Relaxed structures from a DFT study of Li on Ga's site at the perfect basal screw dislocation in GaN (P63mc)

They can include metastable forms and reference structures, such as a clean host or a free molecule. Learned potentials proposed many of the starting structures, and made any amorphous part.

The defect in the dipole's cell (Ga287LiN288, net moment 2 μB), relaxed in r2SCAN:
576
Lattice="16.6421 -15.5336 1.5917 16.5744 15.5336 -1.592 0 0 12.7345" pbc="T T T"
N 23.269 7.441 -0.673
Ga 10.363 8.083 -0.636
N 12.206 7.452 -0.479
Ga 21.432 8.09 -0.509
N 21.435 10.043 -0.489
Ga 12.212 10.652 -0.492
N 21.429 4.873 -0.404
Ga 12.22 5.501 -0.421
N 17.738 7.457 -0.405
Ga 15.898 8.09 -0.399
N 15.898 10.041 -0.401
Ga 17.737 10.679 -0.393
Ga 21.407 2.92 -0.254
N 15.906 4.865 -0.315
Ga 17.743 5.507 -0.323
N 17.732 12.63 -0.316
Ga 15.893 13.264 -0.292
N 12.205 2.263 -0.186
N 17.729 2.274 -0.14
Ga 15.896 2.915 -0.149
N 15.928 -0.318 0.131
Ga 17.758 0.327 0.101
N 21.408 -0.332 0.154
Ga 12.242 0.318 0.179
Ga 23.221 0.312 0.226
N 3.86 2.273 0.213
Ga 29.733 2.902 0.223
N 17.767 -2.904 0.312
Ga 15.929 -2.268 0.294
N 12.245 -2.92 0.391
Ga 21.45 -2.28 0.385
N 10.431 -0.324 0.379
N 25.998 2.214 0.399
Ga 10.413 -2.268 0.536
Ga 23.3 -4.865 0.626
N 23.278 -2.924 0.571
Ga 7.61 2.903 0.561
N 7.613 4.852 0.608
N 10.403 -5.503 0.665
Ga 26.046 5.468 0.663
N 27.007 -5.497 0.924
Ga 6.7 -4.85 0.947
N 9.43 7.444 0.943
Ga 24.203 8.079 0.897
N 6.69 -2.894 0.971
Ga 27.01 -2.342 1.002
N 27.087 -0.433 1.004
Ga 24.213 2.877 1.047
N 24.217 4.837 0.995
Ga 9.444 5.491 0.959
N 20.503 7.458 1.097
Ga 13.134 8.087 1.123
N 13.136 10.036 1.111
Ga 20.505 10.678 1.119
N 28.857 -2.939 1.203
Ga 4.853 -2.272 1.181
N 9.393 2.248 1.241
N 13.147 4.861 1.195
Ga 20.506 5.507 1.191
N 14.974 7.454 1.192
Ga 18.663 8.093 1.18
N 18.664 10.044 1.189
Ga 14.974 10.675 1.193
Ga 6.645 0.35 1.322
N 18.669 4.869 1.274
Ga 14.983 5.503 1.263
N 14.971 12.625 1.284
Ga 18.657 13.267 1.283
N 4.838 -0.32 1.397
N 20.484 2.271 1.383
Ga 13.137 2.913 1.395
Ga 18.657 2.918 1.43
N 32.533 -0.319 1.469
Ga 1.147 0.327 1.49
Ga 28.826 0.312 1.464
N 14.97 2.271 1.457
N 14.994 -13.267 1.744
N 18.689 -0.315 1.718
Ga 15.002 0.322 1.706
Ga 20.52 0.33 1.722
Ga 18.679 -12.613 1.762
N 13.177 -0.323 1.786
N 24.224 -0.343 1.826
N 28.806 2.246 1.815
Ga 4.795 2.926 1.843
N 18.698 -10.663 1.919
Ga 15.011 -10.034 1.936
N 15.008 -2.91 1.902
Ga 18.693 -2.266 1.894
N 13.174 -10.685 2.013
Ga 20.535 -10.023 2
N 15.006 -8.084 2
Ga 18.695 -7.439 2.007
N 18.697 -5.489 1.993
Ga 15.008 -4.86 1.994
N 20.529 -2.902 1.989
Ga 13.171 -2.272 1.955
Ga 9.446 0.319 1.961
N 6.591 2.242 2.025
Ga 26.976 2.837 2.004
N 20.533 -8.075 2.091
Ga 13.165 -7.453 2.075
N 13.17 -5.503 2.083
Ga 20.538 -4.854 2.058
N 24.241 -5.492 2.246
N 9.462 -2.908 2.17
Ga 24.23 -2.243 2.154
N 26.983 4.81 2.22
Ga 6.664 5.491 2.188
N 9.465 -8.106 2.256
Ga 24.236 -7.447 2.29
Ga 9.471 -4.858 2.268
N 7.635 -5.497 2.516
Ga 26.074 -4.846 2.504
N 23.272 7.437 2.51
Ga 10.364 8.09 2.547
N 26.06 -2.884 2.581
Ga 7.64 -2.257 2.552
N 10.388 4.852 2.592
Ga 23.279 5.48 2.597
N 12.203 7.453 2.705
Ga 21.434 8.088 2.674
N 21.436 10.042 2.694
Ga 12.199 10.688 2.689
N 3.921 -2.903 2.772
Ga 29.775 -2.271 2.825
N 7.688 -0.312 2.762
Li 25.989 0.256 2.807
N 23.243 2.252 2.769
Ga 10.378 2.908 2.83
N 21.437 4.869 2.782
Ga 12.219 5.502 2.763
N 17.738 7.457 2.778
Ga 15.898 8.092 2.784
N 15.9 10.042 2.782
Ga 17.738 10.68 2.79
Ga 21.426 2.915 2.934
N 15.907 4.866 2.868
Ga 17.743 5.506 2.859
N 17.733 12.631 2.867
Ga 15.895 13.268 2.892
N 29.785 -0.322 3.012
Ga 3.902 0.339 3.037
N 12.205 2.263 2.996
N 17.73 2.275 3.041
Ga 15.897 2.916 3.033
N 2.077 -0.316 3.055
Ga 31.609 0.324 3.08
N 17.755 -13.26 3.331
Ga 15.924 -12.619 3.347
N 15.932 -0.317 3.314
Ga 17.763 0.328 3.284
N 21.486 -0.309 3.351
Ga 12.241 0.318 3.362
Ga 23.336 0.337 3.367
N 3.861 2.274 3.395
Ga 29.745 2.92 3.415
N 15.938 -10.67 3.512
Ga 17.774 -10.025 3.515
N 17.769 -2.902 3.495
Ga 15.931 -2.267 3.477
N 21.464 -10.658 3.592
Ga 12.242 -10.048 3.628
N 17.771 -8.076 3.593
Ga 15.932 -7.442 3.589
N 15.934 -5.493 3.587
Ga 17.773 -4.852 3.575
N 12.245 -2.919 3.574
Ga 21.472 -2.26 3.572
N 10.431 -0.324 3.562
N 12.234 -8.095 3.674
Ga 21.467 -7.44 3.693
N 21.472 -5.487 3.665
Ga 12.243 -4.865 3.678
Ga 10.413 -2.268 3.719
N 26.037 2.382 3.699
Ga 7.61 2.904 3.744
Ga 10.396 -7.454 3.83
N 10.403 -5.502 3.846
Ga 23.31 -4.838 3.813
N 23.308 -2.883 3.768
N 7.613 4.853 3.79
N 23.303 -8.088 3.862
Ga 26.054 5.483 3.85
N 27.009 -5.49 4.105
Ga 6.701 -4.85 4.129
Ga 9.443 5.494 4.141
N 9.43 7.447 4.123
Ga 24.203 8.084 4.08
N 6.69 -2.895 4.154
Ga 27.006 -2.183 4.205
N 24.221 4.853 4.191
Ga 24.194 2.896 4.292
N 20.502 7.459 4.279
Ga 13.132 8.094 4.301
N 13.133 10.045 4.283
Ga 20.504 10.679 4.301
N 28.834 -2.892 4.384
Ga 4.854 -2.272 4.364
N 9.393 2.248 4.424
N 13.147 4.861 4.378
Ga 14.982 5.505 4.445
Ga 20.506 5.509 4.372
N 14.972 7.456 4.374
Ga 18.662 8.094 4.362
N 18.664 10.045 4.373
Ga 14.972 10.679 4.374
N 27.098 -0.242 4.466
Ga 6.645 0.35 4.505
N 18.668 4.871 4.457
N 14.971 12.628 4.465
Ga 18.658 13.267 4.467
N 4.838 -0.32 4.58
Ga 28.874 0.351 4.641
N 14.97 2.271 4.639
N 20.484 2.276 4.562
Ga 13.137 2.914 4.578
Ga 18.656 2.919 4.61
N 32.54 -0.315 4.652
Ga 1.151 0.329 4.673
N 15.001 -13.261 4.926
Ga 18.681 -12.612 4.943
N 18.702 -0.313 4.895
Ga 15.002 0.323 4.887
Ga 20.536 0.338 4.897
N 13.177 -0.323 4.968
N 28.838 2.295 5.013
Ga 4.795 2.926 5.026
N 18.699 -10.661 5.1
Ga 15.017 -10.027 5.117
N 15.008 -2.909 5.084
Ga 13.171 -2.272 5.138
Ga 18.699 -2.263 5.074
Ga 9.445 0.319 5.144
N 13.181 -10.667 5.194
Ga 20.536 -10.02 5.181
N 15.009 -8.078 5.182
Ga 18.696 -7.437 5.19
N 18.7 -5.487 5.175
Ga 15.009 -4.857 5.176
Ga 20.541 -4.85 5.238
N 20.537 -2.898 5.166
N 24.311 -0.293 5.152
N 6.591 2.242 5.208
Ga 27.028 2.975 5.246
N 20.535 -8.072 5.271
Ga 13.169 -7.446 5.253
N 13.172 -5.498 5.263
N 9.466 -8.095 5.437
N 24.246 -5.483 5.429
N 9.462 -2.907 5.353
Ga 24.25 -2.238 5.372
N 27.011 4.904 5.422
Ga 6.664 5.491 5.37
Ga 24.237 -7.44 5.472
Ga 9.472 -4.857 5.451
N 7.634 -5.494 5.7
Ga 26.082 -4.832 5.677
Ga 7.64 -2.256 5.735
N 23.269 7.448 5.695
Ga 10.363 8.091 5.727
N 26.076 -2.874 5.758
N 10.389 4.852 5.773
Ga 23.271 5.496 5.79
N 7.687 -0.312 5.945
Ga 12.219 5.504 5.944
N 12.204 7.455 5.885
Ga 21.43 8.093 5.857
N 21.435 10.045 5.878
Ga 12.207 10.677 5.872
N 3.921 -2.902 5.955
Ga 29.775 -2.257 6.005
Ga 26.07 0.351 5.991
N 23.204 2.255 5.962
Ga 10.378 2.908 6.012
N 15.906 4.866 6.05
N 21.431 4.878 5.967
Ga 17.742 5.508 6.041
N 17.738 7.458 5.96
Ga 15.897 8.093 5.966
N 15.898 10.043 5.964
Ga 17.737 10.68 5.972
Ga 21.401 2.928 6.124
N 17.733 12.631 6.05
Ga 15.894 13.267 6.075
N 2.078 -0.316 6.24
N 29.81 -0.312 6.206
Ga 3.902 0.339 6.221
N 12.204 2.263 6.179
N 17.728 2.275 6.222
Ga 15.895 2.915 6.215
Ga 31.625 0.328 6.271
N 17.76 -13.258 6.514
Ga 15.931 -12.615 6.531
N 15.933 -0.316 6.494
N 21.452 -0.317 6.544
Ga 12.241 0.318 6.545
Ga 17.765 0.328 6.462
Ga 23.262 0.348 6.601
N 3.862 2.274 6.579
Ga 29.768 2.926 6.606
N 15.94 -10.665 6.695
Ga 17.776 -10.024 6.698
N 17.771 -2.902 6.674
Ga 15.932 -2.266 6.658
N 10.43 -0.324 6.745
N 21.464 -10.657 6.774
Ga 12.27 -10.014 6.817
N 17.773 -8.074 6.775
Ga 15.933 -7.439 6.773
N 15.935 -5.49 6.77
N 21.471 -5.488 6.847
Ga 17.774 -4.852 6.757
N 12.245 -2.918 6.757
Ga 21.464 -2.268 6.759
N 26.005 2.266 6.78
N 12.247 -8.07 6.858
Ga 21.466 -7.441 6.876
Ga 12.244 -4.865 6.862
Ga 10.413 -2.268 6.902
Ga 7.609 2.902 6.926
N 23.303 -8.089 7.041
Ga 10.4 -7.45 7.014
N 10.404 -5.497 7.03
Ga 23.309 -4.843 6.998
N 23.301 -2.888 6.956
N 7.612 4.851 6.972
Ga 26.05 5.511 7.042
N 27.009 -5.489 7.284
Ga 6.7 -4.847 7.313
N 6.689 -2.892 7.337
Ga 9.443 5.49 7.324
N 9.43 7.443 7.304
Ga 24.2 8.093 7.266
Ga 27.019 -2.252 7.405
Ga 24.218 2.911 7.435
N 24.221 4.863 7.371
Ga 4.853 -2.271 7.548
N 20.5 7.463 7.464
Ga 13.133 8.088 7.485
Ga 18.66 8.095 7.546
N 13.135 10.037 7.469
Ga 20.503 10.68 7.486
N 28.851 -2.91 7.567
N 27.042 -0.312 7.59
N 9.393 2.247 7.607
N 13.147 4.86 7.56
N 18.664 4.873 7.64
Ga 14.982 5.504 7.628
Ga 20.5 5.514 7.558
N 14.974 7.454 7.557
N 18.662 10.046 7.556
Ga 14.973 10.676 7.558
N 14.971 12.625 7.65
Ga 6.644 0.35 7.69
N 20.468 2.276 7.748
Ga 18.656 13.267 7.651
N 4.837 -0.32 7.765
N 32.544 -0.318 7.845
Ga 28.85 0.324 7.8
N 14.97 2.271 7.821
Ga 13.136 2.913 7.76
Ga 18.645 2.921 7.795
Ga 1.153 0.328 7.861
N 15.02 -13.258 8.115
Ga 18.682 -12.612 8.128
N 18.685 -0.315 8.08
Ga 15.001 0.322 8.069
Ga 20.51 0.337 8.087
N 13.176 -0.322 8.151
N 28.817 2.27 8.176
Ga 4.794 2.924 8.211
N 18.698 -10.662 8.285
Ga 15.025 -10.025 8.306
N 15.009 -2.908 8.266
N 20.528 -2.904 8.349
Ga 13.171 -2.271 8.32
Ga 18.691 -2.266 8.259
N 24.289 -0.307 8.343
Ga 9.446 0.319 8.328
N 13.191 -10.662 8.385
Ga 20.535 -10.022 8.364
N 15.013 -8.076 8.367
Ga 13.173 -7.441 8.444
Ga 18.695 -7.439 8.373
N 13.173 -5.494 8.45
N 18.697 -5.489 8.358
Ga 15.011 -4.856 8.361
Ga 20.537 -4.855 8.422
N 6.591 2.242 8.392
Ga 26.989 2.914 8.368
N 20.534 -8.074 8.453
N 9.463 -2.905 8.537
N 9.463 -8.076 8.625
N 24.24 -5.496 8.612
Ga 9.472 -4.855 8.635
Ga 24.243 -2.253 8.561
N 26.998 4.858 8.586
Ga 6.662 5.485 8.553
Ga 24.234 -7.45 8.655
N 7.632 -5.487 8.884
Ga 26.076 -4.855 8.864
N 26.065 -2.906 8.948
Ga 7.64 -2.256 8.919
N 23.267 7.449 8.878
Ga 10.365 8.078 8.91
N 10.388 4.85 8.957
Ga 23.269 5.495 8.969
Ga 21.43 8.094 9.042
N 3.92 -2.901 9.139
N 7.688 -0.312 9.129
N 23.199 2.247 9.125
N 21.428 4.878 9.148
Ga 12.22 5.498 9.128
N 12.206 7.448 9.069
N 17.737 7.459 9.145
N 15.898 10.042 9.148
N 21.434 10.046 9.062
Ga 12.206 10.665 9.056
Ga 29.774 -2.27 9.19
Ga 26.041 0.32 9.168
Ga 10.378 2.907 9.196
N 15.904 4.865 9.234
Ga 17.74 5.508 9.226
Ga 15.897 8.091 9.15
Ga 17.737 10.68 9.157
N 17.731 12.631 9.235
Ga 21.4 2.926 9.301
Ga 15.891 13.265 9.259
N 2.076 -0.317 9.429
N 29.783 -0.322 9.378
Ga 3.901 0.338 9.407
Ga 31.606 0.323 9.449
N 12.206 2.263 9.363
N 17.723 2.275 9.407
Ga 15.892 2.915 9.4
Ga 17.752 0.328 9.646
N 17.764 -13.259 9.701
Ga 15.936 -12.616 9.721
N 15.924 -0.318 9.678
N 21.437 -0.322 9.724
Ga 12.242 0.317 9.729
Ga 15.928 -2.267 9.843
Ga 23.244 0.345 9.79
N 3.862 2.273 9.765
Ga 29.744 2.911 9.778
N 15.943 -10.667 9.884
Ga 17.778 -10.025 9.884
Ga 17.772 -4.854 9.942
N 12.246 -2.917 9.941
N 17.765 -2.905 9.858
Ga 21.454 -2.274 9.942
N 10.431 -0.324 9.929
N 25.993 2.244 9.945
N 21.462 -10.66 9.959
Ga 12.256 -10.029 9.997
N 12.241 -8.079 10.042
N 17.773 -8.076 9.96
Ga 15.934 -7.441 9.959
N 15.933 -5.492 9.955
N 21.464 -5.496 10.031
Ga 12.245 -4.863 10.047
Ga 21.463 -7.447 10.06
N 23.288 -2.903 10.134
Ga 10.413 -2.268 10.087
Ga 7.61 2.902 10.111
N 23.3 -8.097 10.224
Ga 10.4 -7.445 10.201
N 10.405 -5.494 10.216
Ga 23.302 -4.856 10.18
N 7.612 4.851 10.158
Ga 26.048 5.488 10.213
Ga 24.201 8.086 10.449
N 27.011 -5.507 10.467
Ga 6.699 -4.846 10.498
N 6.689 -2.892 10.522
N 24.217 4.852 10.548
Ga 9.444 5.488 10.51
N 9.431 7.441 10.492
Ga 27.011 -2.275 10.584
Ga 24.206 2.9 10.601
N 20.5 7.461 10.648
Ga 4.853 -2.271 10.732
N 27.025 -0.332 10.74
N 13.147 4.86 10.746
Ga 20.5 5.512 10.742
N 14.976 7.452 10.742
Ga 13.134 8.082 10.669
Ga 18.66 8.094 10.731
N 13.137 10.03 10.652
N 18.662 10.045 10.74
Ga 14.973 10.673 10.742
Ga 20.503 10.679 10.67
N 28.846 -2.921 10.752
N 9.393 2.248 10.792
N 18.663 4.872 10.824
Ga 14.983 5.502 10.813
N 14.969 12.624 10.834
Ga 18.656 13.266 10.835
N 4.838 -0.32 10.949
Ga 6.645 0.349 10.874
N 20.467 2.274 10.929
Ga 13.136 2.912 10.946
N 32.526 -0.319 11.027
Ga 1.143 0.327 11.045
Ga 28.828 0.311 10.979
N 14.97 2.271 11.008
Ga 18.645 2.921 10.978
N 15.004 -13.263 11.294
Ga 18.682 -12.613 11.315
N 13.176 -0.322 11.337
N 18.672 -0.318 11.261
Ga 15.001 0.322 11.256
Ga 20.494 0.334 11.265
Ga 18.686 -2.268 11.442
N 28.806 2.255 11.356
Ga 4.795 2.924 11.395
N 18.698 -10.664 11.471
Ga 15.016 -10.031 11.488
N 18.693 -5.492 11.543
Ga 15.009 -4.858 11.546
N 15.008 -2.909 11.453
N 20.519 -2.911 11.53
Ga 13.171 -2.271 11.506
N 24.265 -0.324 11.496
Ga 9.446 0.319 11.512
Ga 26.978 2.897 11.542
N 13.181 -10.675 11.564
Ga 20.535 -10.024 11.55
N 15.009 -8.081 11.551
N 20.533 -8.077 11.639
Ga 13.169 -7.448 11.627
Ga 18.694 -7.441 11.559
N 13.171 -5.499 11.634
Ga 20.534 -4.861 11.606
N 6.591 2.242 11.577
N 9.463 -2.906 11.722
Ga 24.23 -2.272 11.736
Ga 6.663 5.487 11.74
N 9.464 -8.092 11.805
Ga 24.231 -7.461 11.837
N 24.233 -5.512 11.792
Ga 9.472 -4.856 11.82
N 26.992 4.841 11.764
Ga 26.068 -4.88 12.041
N 7.633 -5.492 12.068
N 26.048 -2.939 12.114
Ga 7.64 -2.256 12.103
N 10.389 4.851 12.143
Ga 23.272 5.486 12.15
N 3.92 -2.902 12.323
N 7.688 -0.312 12.313
Ga 25.99 0.307 12.328
N 23.2 2.232 12.304
Ga 29.77 -2.281 12.374
Ga 10.379 2.908 12.381
N 2.075 -0.317 12.608
N 29.758 -0.33 12.565
Ga 3.901 0.338 12.589
Ga 31.596 0.321 12.638
N 17.755 -13.261 12.884
Ga 15.924 -12.62 12.901
N 15.937 -10.671 13.067
N 21.463 -10.659 13.144
Ga 17.773 -10.027 13.068
N 17.771 -8.077 13.145
Ga 15.931 -7.444 13.142
N 15.933 -5.494 13.139
Ga 17.772 -4.854 13.127
Ga 12.249 -10.041 13.178
N 12.239 -8.09 13.225
Ga 21.462 -7.448 13.245
N 21.46 -5.499 13.216
Ga 12.243 -4.867 13.231
N 23.301 -8.094 13.413
Ga 10.397 -7.457 13.384
